{"compound": "Ta2Si3C5", "space_group": "I-4m2", "system": "+0.8% biaxial strain in the (001) plane", "method": "DFT-PBE", "density of states within about 0.2 eV of the Fermi level [states/eV per atom]": 0.420}